According to DFT-LDA, a 2D sheet of SSeW [#164] (2L) has an ionization potential (IP) of 4.52 eV.